Simulation summary

Crystal; Space group; System; Theory; Remark; Bader charge on Cl for defect charge state q = +2 [e]; Bader charge on Cl for defect charge state q = 0 [e]
ordered Ga0.75Al0.25P; P-43m, no. 215; substitutional Cl impurity at the P site (Cl(P)), alloy with ordered site occupancies; r²SCAN; this charge state isn't settled; -0.76; -0.83